Calculated properties

## InRhO2(OH)2 (Pm, monoclinic)
r²SCAN+rVV10 results
net moment: 0.00 μB/atom

## SnNbF6 (C2/m, monoclinic)
HSE06+D3 results
net moment: 0.00 μB/atom